Computed values

* an O vacancy near the interface of amorphous La2O3 on amorphous SiO2, 6.1 Å into the amorphous La2O3 from interface 1, at a site bonded to 4 La: hybrid DFT (HSE06) (remark: one site in one model; a nearby site is lower; a lower state of another sort isn't counted; includes a wider rearrangement of the stack; not converged with the cell's size; a lower structure may be missing; this method missed its lab check) thermodynamic transition level ε(+2/+1) relative to the valence band maximum of amorphous La$_2$O$_3$ 3.27 eV, E$_C$ − E$_t$ (+2/+1, a-La$_2$O$_3$) 1.46 eV, thermodynamic transition level ε(+2/+1) relative to the valence band maximum of amorphous SiO$_2$ 5.43 eV, E$_C$ − E$_t$ (+2/+1, a-SiO$_2$) 2.04 eV